Computed values

compound; method; remark; transition-state Br–Si bond length for the bond being broken [Å]; ν_imag of the transition state (magnitude, slab frozen) [cm⁻¹]; Bader charge on the adsorbate in the transition state (net) [e]; ZPE(TS) − ZPE(reactant state) [eV]
Br loss from SiBrI3* to give SiI3* and Br* on Si-terminated C49-TiSi2(021) (a axis shortest, b axis longest); rev-vdW-DF2; "a lower path, on which other bonds change too, may exist; further bonds break past the saddle"; 2.53; 54; -0.34; -0.02